Calculated properties

[r²SCAN+rVV10 with HSE06 band edges + a hydrogenic model with r²SCAN's band mass] 1T-HfS2, F_S (remark: this method missed its lab check): trap level E_t − E_v (+/0) = 1.83 eV, trap depth E_c − E_t (+/0) = 0.02 eV